DFT results

Sr3MgSb2O9 (P-3m1, #164) was studied in r2SCAN, where its modulus of the antimony nuclear quadrupole coupling e²Qq/h equals 68.0 MHz and its highest zero-field quadrupole resonance frequency of the Sb nuclei equals 20.4 MHz.

Within r2SCAN, ScHf2Pd4Ge4 (Immm, #71) is found to have a modulus of the hafnium nuclear quadrupole coupling e²Qq/h of 766 MHz, a highest zero-field quadrupole resonance frequency of the Hf nuclei of 152 MHz, an EFG tensor eigenvalue V_zz for Pd of -3.05 ×10²¹ V/m², a η of the EFG at Pd of 0.38, a modulus of the palladium nuclear quadrupole coupling e²Qq/h of 48.7 MHz and a highest zero-field quadrupole resonance frequency of the Pd nuclei of 14.2 MHz.